First-principles data

Formula; Space group; System; Theory; Remark; net magnetization [Bohr magnetons per atom]
SmS2 (samarium disulfide); P4/nmm, tetragonal; -; rVV10; -; 1.72
Pt1 Se8 Sn2 V1; P3m1, trigonal; +0.8% axial strain in the [0001] direction; MS-PBEl; -; 0.11
Gd2 O1 Sc2; P4/mmm, tetragonal; P = 8 GPa; PBEsol+SOC; -; 2.79
Cr1 Pd4 Ti1; C2/m, monoclinic; -; r2SCAN+SOC; not the ground state; 0.50
Cr1 O2 S3 Sb2; I4/mmm, tetragonal; FM state; DFT (r2SCAN); -; 0.34
D019 Co3Mo; -; -; AM05; -; 0.15
La1 Mn2 Sn2; I4/mmm, tetragonal; -; MS-PBEl; not the ground state; 1.53
FeSO4; C2/c; on the lattice of CuSO4; hybrid DFT (HSE06); -; 0.67